[HSE06 on r2SCAN geometries] amorphous In-Ga-Zn oxide (In:Ga:Zn = 4:1:1), In atom (neighbours O at 2.15, 2.16, 2.18, 2.26, 2.28 and 2.31 Å; nearest metal In at 3.14 Å; 2.4 Å from the defect) at an O vacancy with one H 4.2 Å away (charge 0; as H on metal; the missing O was bonded to 1 In and 2 Ga; the metals nearest to the vacant site are In at 1.9 Å, Zn at 2.0 Å, In at 2.4 Å, In at 2.5 Å and Ga at 3.4 Å) (remark: not checked against measurements; a learned potential made the glass; the structure isn't a minimum in HSE06; this method's Ga and In couplings were 30 to 70% too small in two measured radicals; the isotropic part lacks core polarization; this form is never the stable one in HSE06): isotropic ¹¹⁵In hyperfine coupling = -30.5 MHz, principal ¹¹⁵In hyperfine value (smallest in size) = -28.8 MHz, principal ¹¹⁵In hyperfine value (middle in size) = -30.9 MHz, principal ¹¹⁵In hyperfine value (largest in size) = -31.8 MHz
[r2SCAN] a-InGaZnO4 (low density, 5.24 g/cc), In atom (neighbours O at 2.09, 2.09, 2.15, 2.15 and 2.25 Å; nearest metal Ga at 2.88 Å; 4.61 Å from the defect) at an O vacancy holding one H (charge 0; as H on metal; the missing O was bonded to 2 In and 2 Zn; nearest metals Zn at 1.8 Å, Zn at 2.0 Å, Ga at 3.3 Å, In at 3.3 Å and In at 3.4 Å) (remark: not checked against measurements; a learned potential made the glass; it may ionize in a larger cell; this method's Ga and In couplings were 30 to 70% too small in two measured radicals; the isotropic part lacks core polarization; this form is never the stable one in HSE06): isotropic ¹¹⁵In hyperfine coupling = 121 MHz, principal ¹¹⁵In hyperfine value (smallest in size) = 117 MHz, principal ¹¹⁵In hyperfine value (middle in size) = 118 MHz, principal ¹¹⁵In hyperfine value (largest in size) = 127 MHz
[HSE06 on r2SCAN geometries] amorphous 2:3:1 indium-gallium-zinc oxide, In atom (neighbours O at 2.08, 2.08, 2.11, 2.12 and 2.25 Å; nearest metal Ga at 3.17 Å; 4.44 Å from the defect) at an O vacancy with one H 3.4 Å away (charge 0; as H on metal; the missing O was bonded to 2 In and 2 Ga; the metals nearest to the vacant site are In at 2.2 Å, In at 2.3 Å, Zn at 2.4 Å, In at 2.7 Å and Ga at 3.2 Å) (remark: not checked against measurements; a learned potential made the glass; this method's Ga and In couplings were 30 to 70% too small in two measured radicals; the isotropic part lacks core polarization; this form is never the stable one in HSE06): isotropic ¹¹⁵In hyperfine coupling = 117 MHz, principal ¹¹⁵In hyperfine value (smallest in size) = 114 MHz, principal ¹¹⁵In hyperfine value (middle in size) = 114 MHz, principal ¹¹⁵In hyperfine value (largest in size) = 124 MHz